Relaxed structures from a DFT study of interstitial Zn at the perfect 60° dislocation in Si (Fd-3m)

They can include metastable forms and reference structures, such as a clean host or a free molecule. Learned potentials proposed many of the starting structures, and made any amorphous part.

The defect in the dipole's cell (Si576Zn), relaxed in r2SCAN:
577
Lattice="18.2425 -18.9558 -1.0481 21.6862 18.9558 0.6063 0 0 15.3992" pbc="T T T"
Si 23.811 -0.402 -0.18
Si 25.946 0.446 -0.193
Si 17.627 -2.759 -0.06
Si 19.825 -16.197 0.01
Si 22.11 -15.399 0.023
Si 15.478 -3.595 0.008
Si 22.103 -3.558 -0.031
Si 24.311 -2.737 -0.011
Si 15.484 -15.43 0.066
Si 15.638 -13.079 0.134
Si 22.275 -13.031 0.072
Si 24.549 -12.268 0.113
Si 17.844 -12.247 0.089
Si 17.891 -9.888 0.107
Si 24.595 -9.873 0.111
Si 20.101 -9.083 0.083
Si 13.501 -6.83 0.145
Si 20.049 -6.72 0.052
Si 26.844 -6.647 0.126
Si 15.642 -5.948 0.087
Si 22.26 -5.923 0.052
Si 29.095 -3.308 0.144
Si 11.3 -3.177 0.143
Si 13.541 -9.148 0.174
Si 26.851 -9.073 0.17
Si 29.099 -5.761 0.19
Si 11.342 -9.878 0.341
Si 10.893 -0.929 0.331
Si 31.538 -2.631 0.35
Si 32.235 -0.322 0.443
Si 9.129 -6.141 0.481
Si 38.808 -0.425 0.518
Si 34.51 0.401 0.518
Si 6.914 -6.78 0.602
Si 9.145 -3.855 0.587
Si 34.951 2.736 0.728
Si 4.992 -2.744 0.755
Si 30.796 3.845 0.89
Si 33.026 6.772 0.878
Si 5.436 -0.409 0.969
Si 7.711 0.312 1.039
Si 1.154 0.415 0.977
Si 30.811 6.131 0.997
Si 8.401 2.621 1.134
Si 28.597 9.87 1.137
Si 29.051 0.916 1.157
Si 28.64 3.165 1.322
Si 10.843 3.291 1.343
Si 10.842 5.744 1.298
Si 26.435 6.824 1.323
Si 13.089 9.056 1.32
Si 26.397 9.141 1.299
Si 24.303 13.072 1.346
Si 17.676 5.915 1.432
Si 24.293 5.941 1.388
Si 13.096 6.633 1.364
Si 19.887 6.713 1.428
Si 19.836 9.076 1.399
Si 15.344 9.864 1.374
Si 22.047 9.883 1.372
Si 22.096 12.242 1.393
Si 15.392 12.26 1.372
Si 17.666 13.022 1.413
Si 24.458 15.423 1.417
Si 15.622 2.727 1.496
Si 22.305 2.751 1.537
Si 17.83 3.549 1.514
Si 24.453 3.588 1.465
Si 17.836 15.39 1.465
Si 20.122 16.19 1.476
Si 13.975 -0.456 1.676
Si 20.531 -0.411 1.728
Si 27.183 -0.291 1.745
Si 16.114 0.39 1.665
Si 22.705 0.408 1.733
Si 18.759 -15.396 1.946
Si 18.755 -3.566 1.882
Si 25.543 -3.495 1.946
Si 14.377 -2.806 1.927
Si 20.938 -2.758 1.871
Si 16.523 -16.235 1.969
Si 18.93 -13.036 2.003
Si 21.169 -12.235 1.998
Si 21.22 -9.867 2.008
Si 16.796 -9.095 2.037
Si 23.458 -9.078 2.025
Si 16.738 -6.742 2.013
Si 23.42 -6.697 1.988
Si 18.922 -5.926 1.969
Si 25.655 -5.88 2.026
Si 12.365 -3.905 2.047
Si 27.784 -2.605 2.002
Si 14.577 -12.259 2.067
Si 14.612 -9.923 2.095
Si 27.975 -9.919 2.114
Si 30.23 -6.619 2.141
Si 12.437 -6.187 2.123
Si 32.52 -5.878 2.245
Si 10.238 -9.16 2.304
Si 32.64 -3.492 2.282
Si 34.988 -2.759 2.348
Si 31.173 0.715 2.266
Si 10.231 -6.86 2.366
Si 35.504 -0.429 2.44
Si 8.127 -2.949 2.547
Si 37.774 0.384 2.456
Si 5.866 -5.961 2.55
Si 5.94 -3.634 2.648
Si 33.957 3.617 2.67
Si 10.847 -0.896 2.776
Si 31.753 2.941 2.757
Si 34.057 5.947 2.774
Si 2.193 -0.396 2.902
Si 4.481 0.408 2.939
Si 8.57 -0.667 2.959
Si 4.954 2.745 2.996
Si 29.716 6.833 2.97
Si 29.698 9.135 3.033
Si 7.301 3.467 3.061
Si 7.421 5.859 3.095
Si 27.545 6.063 3.229
Si 9.709 6.601 3.2
Si 11.964 9.903 3.225
Si 25.308 9.94 3.22
Si 12.15 2.626 3.323
Si 27.635 3.742 3.344
Si 14.287 5.877 3.308
Si 16.521 6.694 3.344
Si 23.188 6.736 3.311
Si 16.483 9.075 3.309
Si 23.136 9.089 3.29
Si 18.721 9.862 3.325
Si 18.774 12.231 3.336
Si 25.345 12.266 3.256
Si 21.015 13.032 3.33
Si 25.554 2.802 3.405
Si 14.397 3.495 3.386
Si 21.173 3.562 3.443
Si 21.006 5.921 3.359
Si 21.192 15.392 3.391
Si 23.436 16.223 3.372
Si 12.69 0.307 3.504
Si 18.992 2.751 3.46
Si 17.221 -0.421 3.633
Si 19.384 0.404 3.626
Si 23.918 -0.387 3.677
Si 26.083 0.489 3.669
Si 22.109 -3.551 3.817
Si 17.636 -2.764 3.798
Si 24.324 -2.735 3.84
Si 19.822 -16.194 3.861
Si 15.467 -15.429 3.901
Si 22.105 -15.392 3.872
Si 22.272 -13.026 3.921
Si 17.841 -12.249 3.936
Si 20.102 -9.082 3.931
Si 20.051 -6.717 3.899
Si 15.642 -5.954 3.943
Si 22.264 -5.918 3.9
Si 15.489 -3.599 3.853
Si 11.222 -2.997 3.856
Si 15.631 -13.075 3.972
Si 24.546 -12.263 3.96
Si 17.89 -9.888 3.955
Si 24.593 -9.871 3.959
Si 26.849 -9.072 4.019
Si 13.514 -6.87 4.05
Si 26.839 -6.646 3.975
Si 29.09 -5.759 4.036
Si 29.08 -3.307 3.985
Si 13.545 -9.18 4.054
Si 11.34 -9.901 4.196
Si 31.506 -2.637 4.189
Si 32.067 -0.303 4.205
Si 9.138 -6.095 4.319
Si 34.407 0.411 4.328
Si 6.924 -6.754 4.444
Si 9.137 -3.796 4.412
Si 38.803 -0.427 4.37
Si 5.018 -2.745 4.622
Si 34.925 2.736 4.56
Si 33.017 6.747 4.735
Si 1.133 0.42 4.819
Si 30.802 3.793 4.762
Si 5.54 -0.421 4.86
Si 30.803 6.09 4.857
Si 7.883 0.291 4.977
Si 8.435 2.628 4.995
Si 28.601 9.893 4.982
Si 26.422 6.868 5.121
Si 26.394 9.176 5.122
Si 10.858 3.3 5.202
Si 10.848 5.75 5.152
Si 24.294 5.954 5.229
Si 13.099 6.638 5.213
Si 13.089 9.063 5.169
Si 15.345 9.863 5.226
Si 22.048 9.882 5.224
Si 22.099 12.242 5.246
Si 15.393 12.255 5.225
Si 24.31 13.066 5.208
Si 15.612 2.726 5.343
Si 28.706 3.01 5.29
Si 24.444 3.602 5.313
Si 17.673 5.911 5.283
Si 19.886 6.71 5.281
Si 19.837 9.075 5.251
Si 17.666 13.019 5.264
Si 17.834 15.385 5.314
Si 24.476 15.42 5.281
Si 20.118 16.187 5.324
Si 22.301 2.759 5.379
Si 17.826 3.544 5.364
Si 13.843 -0.501 5.498
Si 16.009 0.378 5.499
Si 20.554 -0.409 5.559
Si 22.719 0.416 5.552
Si 18.763 -3.568 5.736
Si 20.946 -2.756 5.722
Si 27.23 -0.318 5.657
Si 16.504 -16.23 5.814
Si 18.749 -15.399 5.796
Si 21.165 -12.238 5.849
Si 23.417 -6.701 5.84
Si 18.932 -5.926 5.82
Si 12.293 -3.737 5.81
Si 25.54 -3.503 5.8
Si 14.379 -2.809 5.765
Si 18.925 -13.039 5.853
Si 14.594 -12.274 5.923
Si 21.217 -9.869 5.858
Si 16.802 -9.093 5.888
Si 23.456 -9.081 5.876
Si 16.748 -6.738 5.864
Si 12.388 -6.062 5.939
Si 25.652 -5.886 5.88
Si 27.784 -2.631 5.862
Si 14.63 -9.948 5.955
Si 27.975 -9.914 5.964
Si 30.228 -6.609 5.991
Si 10.241 -9.143 6.145
Si 32.517 -5.869 6.091
Si 32.638 -3.478 6.123
Si 10.223 -6.841 6.205
Si 34.984 -2.753 6.191
Si 31.359 0.658 6.215
Si 35.453 -0.415 6.257
Si 37.746 0.389 6.29
Si 29.073 0.907 6.328
Si 5.883 -5.956 6.406
Si 8.188 -2.949 6.421
Si 5.984 -3.626 6.512
Si 33.998 3.624 6.531
Si 31.811 2.937 6.625
Si 34.073 5.95 6.628
Si 2.172 -0.392 6.728
Si 4.441 0.42 6.747
Si 4.953 2.751 6.836
Si 29.709 6.851 6.811
Si 8.771 -0.725 6.917
Si 7.301 3.483 6.901
Si 7.42 5.869 6.94
Si 29.703 9.151 6.874
Si 27.501 6.186 7.047
Si 9.709 6.608 7.048
Si 27.568 3.905 7.112
Si 23.142 9.089 7.141
Si 11.963 9.91 7.074
Si 25.327 9.915 7.083
Si 25.363 12.251 7.113
Si 12.153 2.595 7.182
Si 25.554 2.812 7.234
Si 14.393 3.486 7.238
Si 14.283 5.871 7.159
Si 21.014 5.919 7.21
Si 16.517 6.69 7.195
Si 23.198 6.737 7.162
Si 16.48 9.07 7.159
Si 18.718 9.86 7.175
Si 18.77 12.228 7.186
Si 21.01 13.029 7.18
Si 21.184 15.389 7.237
Si 23.421 16.227 7.213
Si 18.996 2.751 7.31
Si 21.18 3.559 7.295
Si 17.22 -0.417 7.446
Si 12.753 0.281 7.427
Si 23.834 -0.389 7.52
Si 19.396 0.403 7.453
Si 25.968 0.474 7.492
Si 17.628 -2.759 7.64
Si 19.824 -16.197 7.708
Si 22.11 -15.399 7.722
Si 15.478 -3.595 7.707
Si 22.111 -3.552 7.669
Si 24.32 -2.727 7.69
Si 15.477 -15.43 7.767
Si 15.636 -13.079 7.834
Si 22.275 -13.03 7.771
Si 24.549 -12.267 7.813
Si 17.842 -12.247 7.788
Si 17.891 -9.887 7.807
Si 24.595 -9.872 7.81
Si 20.102 -9.081 7.783
Si 13.501 -6.831 7.845
Si 20.052 -6.717 7.752
Si 26.843 -6.645 7.827
Si 15.642 -5.948 7.787
Si 22.264 -5.919 7.752
Si 29.093 -3.301 7.845
Si 11.3 -3.177 7.843
Si 13.541 -9.149 7.874
Si 26.851 -9.071 7.87
Si 29.096 -5.755 7.895
Si 11.342 -9.88 8.041
Si 31.535 -2.637 8.05
Si 10.894 -0.929 8.031
Si 32.207 -0.33 8.143
Si 9.129 -6.141 8.181
Si 38.8 -0.422 8.209
Si 34.486 0.4 8.225
Si 6.914 -6.781 8.302
Si 9.145 -3.855 8.287
Si 34.942 2.734 8.428
Si 4.992 -2.744 8.455
Si 30.798 3.838 8.587
Si 33.026 6.769 8.577
Si 5.437 -0.409 8.668
Si 7.711 0.312 8.738
Si 1.149 0.415 8.671
Si 30.811 6.126 8.696
Si 29.03 0.937 8.754
Si 8.401 2.622 8.833
Si 28.598 9.869 8.837
Si 28.636 3.176 9.014
Si 10.843 3.292 9.042
Si 10.842 5.745 8.997
Si 26.438 6.821 9.029
Si 13.087 9.062 9.017
Si 26.398 9.139 9.003
Si 24.303 13.071 9.047
Si 17.677 5.915 9.131
Si 24.294 5.943 9.087
Si 13.095 6.636 9.06
Si 19.888 6.712 9.128
Si 19.837 9.076 9.099
Si 15.343 9.864 9.074
Si 22.048 9.881 9.073
Si 22.097 12.24 9.093
Si 15.389 12.259 9.073
Si 17.664 13.024 9.113
Si 24.459 15.422 9.117
Si 15.623 2.727 9.195
Si 22.308 2.753 9.236
Si 17.83 3.55 9.213
Si 24.455 3.593 9.16
Si 17.833 15.392 9.162
Si 20.119 16.191 9.174
Si 13.976 -0.456 9.375
Si 20.537 -0.41 9.425
Si 16.114 0.39 9.363
Si 22.712 0.411 9.43
Si 27.201 -0.284 9.457
Si 18.759 -15.395 9.644
Si 18.757 -3.565 9.581
Si 25.549 -3.493 9.648
Si 14.377 -2.806 9.627
Si 20.941 -2.757 9.57
Si 16.524 -16.233 9.667
Si 18.931 -13.035 9.701
Si 21.169 -12.234 9.697
Si 21.221 -9.866 9.707
Si 16.795 -9.096 9.737
Si 23.459 -9.077 9.725
Si 16.739 -6.742 9.712
Si 23.423 -6.695 9.689
Si 18.923 -5.926 9.669
Si 25.659 -5.881 9.732
Si 12.365 -3.906 9.747
Si 27.798 -2.608 9.715
Si 14.574 -12.263 9.767
Si 14.611 -9.925 9.795
Si 27.975 -9.92 9.813
Si 30.227 -6.622 9.845
Si 12.436 -6.188 9.822
Si 32.516 -5.88 9.946
Si 10.237 -9.163 10.003
Si 32.643 -3.492 9.981
Si 34.989 -2.755 10.047
Si 31.144 0.703 9.976
Si 10.231 -6.862 10.066
Si 35.51 -0.426 10.135
Si 5.866 -5.961 10.25
Si 8.127 -2.949 10.247
Si 37.777 0.385 10.152
Si 5.94 -3.634 10.348
Si 33.948 3.607 10.373
Si 10.847 -0.897 10.476
Si 31.737 2.934 10.466
Si 34.053 5.94 10.474
Si 2.192 -0.395 10.597
Si 4.48 0.408 10.636
Si 8.57 -0.667 10.659
Si 4.954 2.745 10.694
Si 29.716 6.827 10.67
Si 29.698 9.131 10.732
Si 7.3 3.467 10.76
Si 7.42 5.858 10.794
Si 27.551 6.045 10.933
Si 9.709 6.6 10.899
Si 11.963 9.903 10.923
Si 25.309 9.938 10.922
Si 12.15 2.626 11.022
Si 14.286 5.879 11.006
Si 16.521 6.694 11.044
Si 23.19 6.731 11.013
Si 16.482 9.074 11.008
Si 23.137 9.086 10.991
Si 18.721 9.862 11.024
Si 18.774 12.231 11.034
Si 25.345 12.264 10.957
Si 21.014 13.032 11.029
Si 25.549 2.803 11.103
Si 14.397 3.496 11.084
Si 21.174 3.562 11.142
Si 27.642 3.717 11.053
Si 21.006 5.92 11.059
Si 21.191 15.392 11.088
Si 23.434 16.223 11.07
Si 12.69 0.307 11.203
Si 18.992 2.751 11.159
Si 17.222 -0.421 11.33
Si 19.384 0.404 11.322
Zn 29.225 -0.454 11.434
Si 23.908 -0.388 11.38
Si 26.071 0.496 11.375
Si 22.11 -3.551 11.517
Si 17.636 -2.764 11.496
Si 24.324 -2.734 11.539
Si 19.823 -16.194 11.559
Si 15.478 -15.421 11.601
Si 22.105 -15.393 11.571
Si 22.272 -13.028 11.62
Si 17.845 -12.245 11.635
Si 20.103 -9.081 11.63
Si 20.052 -6.716 11.598
Si 15.641 -5.955 11.642
Si 22.265 -5.918 11.6
Si 15.489 -3.6 11.552
Si 11.222 -2.998 11.556
Si 15.636 -13.069 11.672
Si 24.544 -12.267 11.66
Si 17.892 -9.886 11.655
Si 24.591 -9.875 11.658
Si 26.846 -9.08 11.718
Si 13.513 -6.871 11.749
Si 26.839 -6.66 11.677
Si 29.085 -3.314 11.689
Si 13.544 -9.181 11.753
Si 29.09 -5.786 11.751
Si 11.338 -9.904 11.895
Si 31.514 -2.634 11.889
Si 32.132 -0.295 11.903
Si 9.138 -6.096 12.018
Si 34.462 0.424 12.044
Si 6.924 -6.755 12.143
Si 9.137 -3.797 12.111
Si 38.809 -0.429 12.065
Si 5.017 -2.745 12.321
Si 34.94 2.748 12.263
Si 33.016 6.743 12.435
Si 1.136 0.421 12.516
Si 30.796 3.79 12.47
Si 5.538 -0.42 12.558
Si 30.801 6.088 12.56
Si 7.881 0.291 12.676
Si 8.434 2.628 12.694
Si 28.601 9.892 12.681
Si 26.426 6.856 12.823
Si 26.395 9.168 12.822
Si 10.858 3.299 12.901
Si 10.848 5.75 12.852
Si 24.295 5.946 12.933
Si 13.099 6.637 12.912
Si 13.089 9.062 12.868
Si 19.836 9.075 12.95
Si 15.344 9.862 12.925
Si 22.048 9.881 12.923
Si 22.098 12.242 12.945
Si 15.393 12.255 12.923
Si 24.308 13.068 12.907
Si 15.611 2.727 13.042
Si 28.714 2.976 13.007
Si 24.445 3.591 13.02
Si 17.673 5.911 12.983
Si 19.885 6.71 12.981
Si 17.666 13.019 12.962
Si 17.836 15.385 13.012
Si 24.474 15.422 12.98
Si 20.119 16.187 13.022
Si 22.298 2.756 13.08
Si 17.826 3.543 13.063
Si 13.844 -0.501 13.197
Si 16.009 0.379 13.198
Si 20.546 -0.412 13.259
Si 22.707 0.413 13.252
Si 18.761 -3.569 13.435
Si 20.943 -2.758 13.421
Si 27.247 -0.318 13.371
Si 16.511 -16.23 13.512
Si 18.753 -15.399 13.495
Si 21.166 -12.238 13.549
Si 23.416 -6.703 13.539
Si 18.931 -5.927 13.52
Si 12.293 -3.737 13.51
Si 25.535 -3.51 13.5
Si 14.379 -2.809 13.464
Si 18.926 -13.039 13.552
Si 14.596 -12.272 13.622
Si 21.217 -9.87 13.558
Si 16.802 -9.093 13.587
Si 23.456 -9.084 13.575
Si 16.747 -6.738 13.563
Si 12.388 -6.062 13.638
Si 25.652 -5.892 13.579
Si 27.781 -2.644 13.567
Si 14.631 -9.947 13.655
Si 27.976 -9.916 13.663
Si 30.234 -6.626 13.694
Si 10.24 -9.144 13.844
Si 32.519 -5.869 13.789
Si 32.645 -3.475 13.826
Si 10.222 -6.841 13.904
Si 34.994 -2.753 13.892
Si 31.393 0.659 13.913
Si 35.491 -0.42 13.964
Si 37.769 0.385 13.993
Si 5.883 -5.956 14.105
Si 8.188 -2.949 14.12
Si 29.101 0.88 14.097
Si 5.984 -3.626 14.211
Si 34.005 3.627 14.234
Si 31.817 2.944 14.33
Si 34.075 5.953 14.329
Si 2.171 -0.391 14.428
Si 4.441 0.42 14.446
Si 4.953 2.751 14.536
Si 29.707 6.851 14.512
Si 8.771 -0.724 14.616
Si 7.3 3.482 14.601
Si 7.419 5.868 14.639
Si 29.701 9.151 14.574
Si 27.503 6.17 14.748
Si 9.709 6.606 14.748
Si 27.57 3.885 14.818
Si 23.142 9.088 14.841
Si 11.967 9.901 14.778
Si 25.326 9.915 14.779
Si 25.363 12.252 14.811
Si 12.152 2.595 14.881
Si 25.554 2.795 14.947
Si 14.393 3.485 14.938
Si 14.283 5.871 14.859
Si 21.013 5.919 14.91
Si 16.517 6.689 14.895
Si 23.197 6.735 14.862
Si 16.48 9.07 14.858
Si 18.718 9.86 14.874
Si 18.771 12.228 14.885
Si 21.01 13.03 14.878
Si 21.183 15.39 14.936
Si 23.42 16.228 14.912
Si 18.994 2.75 15.009
Si 21.177 3.559 14.996
Si 17.218 -0.417 15.146
Si 12.754 0.281 15.126
Si 19.392 0.402 15.154
